We ran DFT-HSE06 on V_Si near the Si3N4/Si(001) interface (3.8 Å on the silicon side of interface no. 1) (remark: one site in one model; the defect moves or rebonds away from this site; includes a wider rearrangement of the stack; the carrier is trapped on other atoms nearby; its rebonding leaves an atom further out short of a bond; this method missed its lab check) and found that its defect level (0/-1) above E_V of silicon is 0.71 eV.
We ran DFT-HSE06 on a Si dangling bond (backed by three Si, a centre of the Pb family) with added OH near the interface of SiO2 on a Si(001) substrate (model #3) (0.9 Å on the silicon side of interface no. 1) (remark: one site in one model; one charge is only metastable; a lower structure may be missing; the passivant also bonds to other atoms; its rebonding leaves an atom further out short of a bond; its depth differs with its charge; this method missed its lab check) and found that its defect level (+2/+1) above E_V of silicon is -0.11 eV.
When an As-substituted Si dangling-bond site (two Si and one O back-bonds) near the HfO2/Si(001) interface (depth 0.5 Å in the Si, upper (001) face against HfO2, interface 1) is calculated with TASK (remark: one site in one model; a metastable level in HSE06; the same calculation in HSE06 missed its lab check), the defect level (0/-1) above E_V of silicon is 0.51 eV and the defect level (-1/-2) above E_V of silicon is 0.70 eV.
When a near-interface V_O–Cl complex for HfO2/SiO2 on Si(001) (0.1 Å deep in a-SiO2 from interface 1 (top (001) surface of Si)) is calculated with DFT-r2SCAN (remark: one site in one model; one charge is only metastable; the passivant doesn't stay bonded at the defect; its rebonding leaves an atom further out short of a bond; the same calculation in HSE06 missed its lab check), the defect level (+1/0) above E_V of silicon is -0.01 eV.
We ran DFT-r2SCAN on an O vacancy with added 2 H near the interface of Si4O5N2 on Si(001) (0.6 Å into the Si from interface 2) (remark: one site in one model; a metastable level in HSE06; the same calculation in HSE06 missed its lab check) and found that its defect level (+2/+1) above E_V of silicon is 0.27 eV.
We ran TASK on H_i near the interfaces of ZrO2 with a SiO2 interlayer on Si(001) (1.0 Å inside the amorphous ZrO2 layer from interface 3 (second SiO2/ZrO2 boundary), coordinated by 1 O when q = +1 and by 2 Zr when q = -1) (remark: one site in one model; one charge is only metastable; the H stays a proton, with its electrons on the stack's own atoms; not converged with the cell's size; its depth differs with its charge; the same calculation in HSE06 missed its lab check) and found that its defect level (0/-1) above E_V of silicon is -1.54 eV.
When V_O near the interfaces of a Hf0.5Zr0.5O2/SiO2 bilayer on Si(001) (4.6 Å into the amorphous Hf0.5Zr0.5O2 from interface 2, the first interface of SiO2 with Hf0.5Zr0.5O2, at a site bonded to 2 Hf + 1 Zr) is calculated with HISS (remark: one site in one model; one charge is only metastable; the glass itself may hold the carrier; not converged with the cell's size; a lower structure may be missing; the same calculation in HSE06 missed its lab check), the defect level (+2/+1) above E_V of silicon is 1.45 eV.